First-principles data

WPd2 (Immm), +3% (001) biaxial strain by PET-MAD-S 1.6 (machine-learned potential) → lowest optical-branch frequency at the BZ center (negative for an imaginary mode) 94.59 cm-1
ScHfMo4 (F-43m) by PBEsol → lowest optical-branch frequency at the BZ center (negative for an imaginary mode) 138.6 cm-1